formula, symmetry, system, method, remark, result
ZrP2O6F2, -, sheet, r2SCAN+SOC, -, IP 8.28 eV
WMo2Si6, Fmmm, "(001) surface, 6.8 Å film", PBEsol+DMFT, -, calculated E_gap 0.00 eV
Ca3SiO, Imma, "Bi substituting for Si, 1 in 8", HSE06, doubtful, substitutional energy -0.65 eV
Ru3Ga2Al, -, "(010) film, about 13 Å thick ({110} on the underlying cubic axes), with In for the outermost Ga", BLYP, -, work function Φ 4.04 eV
ordered Sc0.5In0.5N, "Pmc2_1, no. 26", -, HISS, -, electron effective mass 0.34 m_e
ZrNi3Ge2, P63/mmc, "(10-10) surface, 10.3 Å film", r2SCAN+rVV10, -, work function Φ 4.74 eV
neptunium antimonide (NpSb2), "Cmce, no. 64", "(110) face, 4.3 Å slab", r²SCAN, -, magnetic moment per atom 1.33 μ_B/atom
ZrTaSi, I4/mmm, "(001) surface, 7.3 Å film", LDA, -, work function Φ 2.97 eV